Zr2I4BrCl (#6) (at 1.5 GPa) was studied in HSE12s, where its theoretical smallest direct gap equals 0.977 eV.